First-principles data

| crystal | symmetry | functional | result |
|---|---|---|---|
| AgRb$_2$AsCl$_6$ | Fm$\bar{3}$m | r2SCAN+rVV10 shifted to the HSE06 gap | refractive index in the long-wavelength limit 2.15; high-frequency relative permittivity 4.61; RI at 589 nm 2.33; energy at which direct absorption first reaches 1 per micrometre 3.22 eV; calculated E$_{onset}$ − E$_g$ 1.24 eV; energy at which direct absorption first reaches 10 per micrometre 3.22 eV |
| Li$_2$NbP$_2$O$_8$ | Pnnm | r2SCAN shifted to the HSE06 gap | refractive index in the long-wavelength limit 1.70; high-frequency relative permittivity 2.89; RI at 589 nm 1.76; optical birefringence (λ → ∞) 0.029; Δn(589 nm) 0.036; energy at which direct absorption first reaches 1 per micrometre 2.31 eV |
| ScK$_3$Te$_3$ | C2/m | r2SCAN+rVV10 shifted to the HSE06 gap | refractive index in the long-wavelength limit 2.07; high-frequency relative permittivity 4.26; RI at 589 nm 2.22; optical birefringence (λ → ∞) 0.106; Δn(589 nm) 0.150; energy at which direct absorption first reaches 1 per micrometre 3.14 eV |
| Rb2KAsBr6 | Fm-3m | r2SCAN+rVV10 shifted to the HSE06 gap | refractive index in the long-wavelength limit 1.92; high-frequency relative permittivity 3.70; RI at 589 nm 2.01; V-number 13; energy at which direct absorption first reaches 1 per micrometre 3.69 eV; calculated E$_{onset}$ − E$_g$ 0.00 eV |
| Fr2NaLaCl6 | Fm-3m | r2SCAN+rVV10 shifted to the HSE06 gap | refractive index in the long-wavelength limit 1.68; high-frequency relative permittivity 2.82; RI at 589 nm 1.70; V-number 46; energy at which direct absorption first reaches 1 per micrometre 6.57 eV; calculated E$_{onset}$ − E$_g$ 0.09 eV |
| Sn$_2$InBiSe$_5$ | Cmc2$_1$ | r2SCAN shifted to the HSE06 gap with spin–orbit coupling | refractive index in the long-wavelength limit 3.79; high-frequency relative permittivity 14.4; RI at 589 nm 4.60; optical birefringence (λ → ∞) 0.447; Δn(589 nm) 0.504; energy at which direct absorption first reaches 1 per micrometre 1.12 eV |
| TmPm$_2$Li$_3$Se$_6$ | C2/m | r2SCAN shifted to the HSE06 gap | refractive index in the long-wavelength limit 2.48; high-frequency relative permittivity 6.16; RI at 589 nm 2.67; optical birefringence (λ → ∞) 0.114; Δn(589 nm) 0.154; energy at which direct absorption first reaches 1 per micrometre 3.32 eV |
| UAgTl$_2$Se$_4$ | P2/m | r2SCAN+rVV10 shifted to the HSE06 gap | refractive index in the long-wavelength limit 3.36; high-frequency relative permittivity 11.3; RI at 589 nm 3.73; optical birefringence (λ → ∞) 0.496; Δn(589 nm) 0.792; energy at which direct absorption first reaches 1 per micrometre 0.98 eV |
| cubic perovskite CaRbH$_3$ | - | r2SCAN shifted to the HSE06 gap | refractive index in the long-wavelength limit 1.68; high-frequency relative permittivity 2.82; RI at 589 nm 1.72; V-number 22; energy at which direct absorption first reaches 1 per micrometre 4.46 eV; calculated E$_{onset}$ − E$_g$ 0.00 eV |
| ScMgAgF$_6$ | P$\bar{3}$1c | r2SCAN shifted to the HSE06 gap | refractive index in the long-wavelength limit 1.49; high-frequency relative permittivity 2.21; RI at 589 nm 1.50; optical birefringence (λ → ∞) 0.020; Δn(589 nm) 0.021; V-number 70 |
| Li$_4$Mn$_3$CrP$_4$O$_{16}$ | Pm | r2SCAN+U shifted to the HSE06 gap | refractive index in the long-wavelength limit 1.65; high-frequency relative permittivity 2.73; RI at 589 nm 1.67; optical birefringence (λ → ∞) 0.006; Δn(589 nm) 0.006; V-number 67 |
| CaNi$_2$V$_2$O$_{18}$P$_4$ | Pmc2$_1$ | r2SCAN+U shifted to the HSE06 gap | refractive index in the long-wavelength limit 1.95; high-frequency relative permittivity 3.81; RI at 589 nm 2.09; optical birefringence (λ → ∞) 0.165; Δn(589 nm) 0.282; energy at which direct absorption first reaches 1 per micrometre 2.33 eV |
| CoAgTlBr$_4$ | I$\bar{4}$ | r2SCAN+U+rVV10 shifted to the HSE06 gap | refractive index in the long-wavelength limit 1.97; high-frequency relative permittivity 3.87; RI at 589 nm 2.04; optical birefringence (λ → ∞) 0.121; Δn(589 nm) 0.141; V-number 19 |
| ZrKCsSe$_3$ | C2/c | r2SCAN+rVV10 shifted to the HSE06 gap | refractive index in the long-wavelength limit 2.22; high-frequency relative permittivity 4.92; RI at 589 nm 2.43; optical birefringence (λ → ∞) 0.208; Δn(589 nm) 0.346; energy at which direct absorption first reaches 1 per micrometre 2.56 eV |
| VLiCs$_2$O$_4$ | Cmc2$_1$ | r2SCAN shifted to the HSE06 gap | refractive index in the long-wavelength limit 1.78; high-frequency relative permittivity 3.16; RI at 589 nm 1.81; optical birefringence (λ → ∞) 0.013; Δn(589 nm) 0.015; V-number 36 |
| Mg2ScPN4 | Pmn21 | r2SCAN shifted to the HSE06 gap | refractive index in the long-wavelength limit 2.11; high-frequency relative permittivity 4.45; RI at 589 nm 2.17; optical birefringence (λ → ∞) 0.031; Δn(589 nm) 0.037; V-number 27 |
| C$_7$H$_6$ClNS | P$\bar{1}$ | r2SCAN+rVV10 shifted to the HSE06 gap | refractive index in the long-wavelength limit 1.94; high-frequency relative permittivity 3.75; RI at 589 nm 2.03; optical birefringence (λ → ∞) 0.493; Δn(589 nm) 0.596; V-number 12 |
| GaInS$_3$ | P6$_1$ | r2SCAN shifted to the HSE06 gap | refractive index in the long-wavelength limit 2.34; high-frequency relative permittivity 5.49; RI at 589 nm 2.46; optical birefringence (λ → ∞) 0.008; Δn(589 nm) 0.015; V-number 15 |
| Pu$_3$CrCs$_2$O$_{12}$ | R$\bar{3}$m | r2SCAN shifted to the HSE06 gap | refractive index in the long-wavelength limit 2.39; high-frequency relative permittivity 5.70; RI at 589 nm 2.96; optical birefringence (λ → ∞) 0.114; Δn(589 nm) 0.400; energy at which direct absorption first reaches 1 per micrometre 2.05 eV |
| Cu$_2$Cs$_2$Si$_8$O$_{19}$ | P2$_1$/m | r2SCAN shifted to the HSE06 gap | refractive index in the long-wavelength limit 1.51; high-frequency relative permittivity 2.28; RI at 589 nm 1.52; optical birefringence (λ → ∞) 0.047; Δn(589 nm) 0.052; V-number 65 |
| TeSe$_3$O | P1 | r2SCAN+rVV10 shifted to the HSE06 gap | refractive index in the long-wavelength limit 2.98; high-frequency relative permittivity 8.89; RI at 589 nm 3.93; optical birefringence (λ → ∞) 0.589; Δn(589 nm) 1.808; energy at which direct absorption first reaches 1 per micrometre 2.11 eV |
| PuLi$_3$Se$_3$ | R$\bar{3}$ | r2SCAN shifted to the HSE06 gap | refractive index in the long-wavelength limit 2.16; high-frequency relative permittivity 4.67; RI at 589 nm 2.26; optical birefringence (λ → ∞) 0.036; Δn(589 nm) 0.071; energy at which direct absorption first reaches 1 per micrometre 2.68 eV |
| CrK$_2$OF$_5$ | Cmcm | r2SCAN+U shifted to the HSE06 gap | refractive index in the long-wavelength limit 1.59; high-frequency relative permittivity 2.52; RI at 589 nm 1.61; optical birefringence (λ → ∞) 0.207; Δn(589 nm) 0.229; V-number 35 |
| OsLa$_2$KO$_6$ | P2$_1$/c | r2SCAN shifted to the HSE06 gap | refractive index in the long-wavelength limit 2.10; high-frequency relative permittivity 4.40; RI at 589 nm 2.17; optical birefringence (λ → ∞) 0.073; Δn(589 nm) 0.097; V-number 16 |